compound  space group  system  theory  remark  result
Sc₂RuZn₂  I4/mmm  magnesium replacing zinc (MgZn), 1 in 10  DFT (PBEsol)  -  density of states within about 0.4 eV of the Fermi level 0.402 states/eV per atom
Fe₂Co₅NiPd₄  Cm  -  EAM (force field)  -  volume 12.6 Å³/atom
Rb₂TiCl₄Br₂  I4/mmm  (100) surface, 10.7 Å film  DFT (LDA)  doubtful: it includes the strain energy of another functional's geometry  surface energy 0.13 J/m2
AuBi  P6₃/mmc  -  vdW-DF-cx  -  density of states within about 0.4 eV of the Fermi level 0.407 states/eV per atom
BaMgAgGe₂  I-4m2  (100) surface, 6.8 Å film  DFT (r2SCAN)  -  surface energy 0.95 J/m2
Ti₂GaC  R3m  (11-20) surface, 4.6 Å film  DFT (r2SCAN)  -  surface energy 2.44 J/m2
HfSi₂  C2/c  lead replacing silicon (PbSi) (next to 6 Hf and 2 Si), 1 in 20  DFT (r2SCAN)  -  density of states within about 0.4 eV of the Fermi level 0.258 states/eV per atom
Na₃LaCl₆  R-3  (11-20) surface, 14.0 Å film  HISS  -  calculated band gap 6.42 eV
AgAuCl₄  C2/c  two-dimensional crystal, 2 layers  optB88-vdW  doubtful  hole mass (harmonic mean over directions) 1.582 m_e
MgSiPAs  Cc  (010) surface, 12.4 Å film  hybrid DFT (HSE06)  -  surface energy 0.79 J/m2
Ba₃ZrFe₂O₉  P-3m1  -  DFT (PBEsol)  -  bulk modulus 156 GPa
Fr₄HfTe₄  I-42m  (110) surface, 16.4 Å film  hybrid DFT (HSE06)  doubtful: it includes the strain energy of another functional's geometry  surface energy 0.16 J/m2
ordered Hf₀.₂₅Ti₀.₇₅O₂  Immm  -  DFT (PBEsol)  -  volume 10.9 Å³/atom
Ta4Rh5  -  (100) film, about 8 Å thick ({110} on the underlying cubic axes), with Co for the outermost Rh  DFT (r2SCAN)  -  calculated band gap 0.00 eV
Nb₄Rh  R-3m  (11-20) surface, 9.1 Å film  DFT (r2SCAN)  -  work function 4.39 eV
CaNi₂In₂  I4/mmm  neutral antisite calcium on the indium sublattice (CaIn), 25-atom cell  TM  -  density of states within about 0.4 eV of the Fermi level 0.617 states/eV per atom